{"compound": "Cu", "space_group": "Fm-3m, No. 225", "system": "Ta-F complex formed by replacing two Cu atoms with one Ta and one F, 108-site supercell, 2.01 Å apart, on lattice sites 2.53 Å apart, sharing 4 host neighbours", "method": "r²SCAN", "change in relaxation volume upon pair formation [Å³]": 0.9, "maximum host-atom displacement [Å]": 0.21, "net Bader charge of tantalum [e]": 1.39, "minimum Ta-Cu distance [Å]": 2.58, "distance of the tantalum atom from its nominal lattice position [Å]": 0.18, "net Bader charge of fluorine [e]": -0.74}
{"compound": "Ru", "space_group": "P63/mmc", "system": "Ti-B pair (Ti on Ru's site and interstitial B), 96-site supercell, 4.51 Å apart, sharing 1 host neighbour, B beside 6 Ru", "method": "r²SCAN", "change in relaxation volume upon pair formation [Å³]": -0.2, "maximum host-atom displacement [Å]": 0.14, "net Bader charge of titanium [e]": 1.42, "minimum Ti-Ru distance [Å]": 2.56, "distance of the titanium atom from its nominal lattice position [Å]": 0.05, "net Bader charge of boron [e]": -0.02}
{"compound": "Mo", "space_group": "Im-3m", "system": "Ta-O pair (Ta on Mo's site and interstitial O), 108-site supercell, 2.12 Å apart, sharing 2 host neighbours, O beside 3 Mo", "method": "r²SCAN", "change in relaxation volume upon pair formation [Å³]": 0.0, "maximum host-atom displacement [Å]": 0.37, "net Bader charge of tantalum [e]": 0.78, "minimum Ta-Mo distance [Å]": 2.77, "distance of the tantalum atom from its nominal lattice position [Å]": 0.02, "net Bader charge of oxygen [e]": -1.30}
{"compound": "NiSi", "space_group": "Pnma", "system": "N-N pair (N off-centre on a vacant Ni site), MnP type structure, 96-site supercell, 2.60 Å apart, on lattice sites 2.65 Å apart, sharing no host neighbours, one N beside 3 Si, one N beside 3 Si and 1 Ni", "method": "r²SCAN", "change in relaxation volume upon pair formation [Å³]": -3.4, "maximum host-atom displacement [Å]": 0.60, "lower of the 2 distinct N Bader charges [e]": -2.26, "net Bader charge of nitrogen, the higher of its 2 different values [e]": -2.18, "nearest-neighbor N–Si distance (smaller of 2 distinct values) [Å]": 1.77, "d_min(N–Si), higher of 2 distinct values [Å]": 1.79}